First-principles data

AlAs₂B₃Sb₂ [Cm] by rev-vdW-DF2 (remark: doubtful: it includes the strain energy of another functional's geometry) => formation enthalpy 0.29 eV per atom
InS₅ScTe [P1] by r²SCAN => formation enthalpy -0.81 eV per atom
MgCdSe2 [Cm] by PBEsol => formation enthalpy -0.89 eV per atom
Cu₂Ga₃La [P6/mmm] by AM05 => formation enthalpy -0.45 eV per atom
LuN₃Zr₂ [P3̄m1] by PET-OMat-S (machine-learned potential) => formation enthalpy -1.88 eV per atom
BaSrAg2Te2F2 [P4mm] by AM05 (remark: doubtful: it includes the strain energy of another functional's geometry) => formation enthalpy -1.90 eV per atom
Cu5SnSb [P4/mmm] by LDA => formation enthalpy 0.10 eV per atom
C₅Ti₄W [P6̄m2] by mBEEF (remark: doubtful: it includes the strain energy of another functional's geometry) => formation enthalpy -0.20 eV per atom
Cs₂F₆FrI₃ [C2/m] by PBEsol => formation enthalpy -1.93 eV per atom
S₄WZn [P2/c] by optB88-vdW => formation enthalpy -0.65 eV per atom
BeMg₃SSeTe₂ [Cm] by LDA (remark: doubtful: it includes the strain energy of another functional's geometry) => formation enthalpy -0.85 eV per atom
CuGaAl [I4mm] by HSE06 (remark: doubtful: it includes the strain energy of another functional's geometry) => formation enthalpy -0.02 eV per atom
Hf3S5Se [R3] by r2SCAN+D3(BJ) => formation enthalpy -1.83 eV per atom
ordered Zn₀.₂Cd₀.₈S₀.₄Se₀.₆ [Imm2] by AM05 (remark: doubtful: it includes the strain energy of another functional's geometry) => formation enthalpy -0.59 eV per atom
ordered Ta₀.₅Nb₀.₅Cr₂ [F4̄3m] by LDA => formation enthalpy -0.07 eV per atom
ordered BaO₄I₀.₅Br₁.₅ [C2] by SevenNet-l3i5 (machine-learned potential) => formation enthalpy -0.87 eV per atom
Sc2MnRu2Sn [P-3m1] by r²SCAN => formation enthalpy -0.49 eV per atom
Be3Hg5S6Se2 [P3m1] by r2SCAN+rVV10+SOC => formation enthalpy -0.49 eV per atom
Mg2AuCu3 [R-3m] by LAK => formation enthalpy -0.17 eV per atom
Al₂MgNi [Cmcm] by r²SCAN => formation enthalpy -0.38 eV per atom
Ag₂PtZn₃ [P4/mmm] by HSE06 => formation enthalpy -0.28 eV per atom
AgNiSc₂ [P4/mmm] by AM05 (remark: doubtful: it includes the strain energy of another functional's geometry) => formation enthalpy -0.38 eV per atom
Cu₂HgTe₄Ti [I4̄2m] by PET-OMAD-S (machine-learned potential) => formation enthalpy -0.18 eV per atom
CIr₃Sc [Pm3̄m] by PBEsol => formation enthalpy -0.24 eV per atom
ordered Zr₀.₂₅Ti₀.₇₅AgIn [P4̄3m] by HSE06 => formation enthalpy 0.10 eV per atom
anatase-type NOTa by PBEsol => formation enthalpy -1.96 eV per atom
As₂GaTi₆ [P6̄2m] by PET-OMat-S (machine-learned potential) => formation enthalpy -0.67 eV per atom
ordered Cd₀.₂₅Hg₀.₂₅Zn₀.₅S [I4̄2m] by r2SCAN+D3(BJ) => formation enthalpy -0.78 eV per atom
Mg₂SSe₄TeZn₄ [P1] by PBEsol => formation enthalpy -0.82 eV per atom
CsFI [I4/mmm] by SG4 => formation enthalpy -1.82 eV per atom
TiCoNiAl [F-43m] by PET-OMat-S (machine-learned potential) => formation enthalpy -0.60 eV per atom
ScHf3C2S2 [P3m1] by rev-vdW-DF2 => formation enthalpy -1.56 eV per atom